DFT results

short-circuited ZrN(111)/Hf₀.₅Zr₀.₅O₂(001)/ZrN(111) capacitor with a polar Pca2_1 film and Zr-terminated electrodes, 8 cation planes thick, ordered alloy, rock-salt ZrN strained to fit the film, abrupt single-domain model, polarization counted from cubic fluorite, at the interface that the polarization points toward | r²SCAN+rVV10 (remark: not checked against measurements; the electrode is strained by up to 6.7%; the film reconstructed here) | N_contacts/A for O(film)–Zr(electrode): 22.7 per nm² | minimum O(film)–Zr(electrode) interatomic distance d_min: 2.19 Å | mean contact distance d(O_film–Zr_electrode): 2.30 Å | number of film–electrode Zr–Zr contacts per unit area: 12.6 per nm² | shortest Zr(film)–Zr(electrode) distance: 3.01 Å | ⟨d⟩ of Zr(film)–Zr(electrode) contacts: 3.30 Å